Zn<sub>6</sub>Zr<sub>2</sub>Sc, (10-10) slab, ~13 Å thick ({11-20} of the parent hexagonal lattice), outermost Zn replaced by In / r²SCAN / density of states within about 0.2 eV of the Fermi level: 0.732 states/eV per atom
monoclinic MnPbBr<sub>4</sub> [#10] / HISS / net moment: 0.8 μB/atom
monoclinic Ga<sub>3</sub>Y<sub>7</sub>N<sub>2</sub> [#10], point defect Sn<sub>Ga</sub> (16-fold site), substituted fraction x = 1/6 / SG4 / density of states within about 0.4 eV of the Fermi level: 0.437 states/eV per atom
tetragonal Cu<sub>4</sub>AuY<sub>5</sub> (110) surface [#123], film 9.8 angstroms in thickness / HSEsol (remark: doubtful: it includes the strain energy of another functional's geometry) / surface energy: 1.2 J/m2